With DFT (r2SCAN), we obtain for N on O's site in amorphous InGaZnO4 (charge +1, as N bonded to an O, with O bonded to Ga at 1.89 Å, In at 2.23 Å, and N bonded to Ga at 2.00 Å, Zn at 2.09 Å, In at 2.15 Å) (remark: a learned potential made the glass) an O–N distance of 1.614 angstrom, a harmonic frequency of the defect's highest localized mode with the host clamped of 683 cm⁻¹, a net atomic charge of that O from Bader analysis of -0.92 e and a net atomic charge of that N from Bader analysis of -0.92 e.